DFT results

When the reaction Al(CH3CH(CH2)CH3)(EtCp)* → Al(EtCp)* + CH3CH(CH2)CH3* on Al-terminated Ni2Al3(10-11) is calculated with rev-vdW-DF2 (remark: this method missed its lab check; an adsorbate's ring lies on the surface, and has nearly left its metal), the intrinsic activation energy of the surface step, from the adsorbed reactant is 0.58 eV.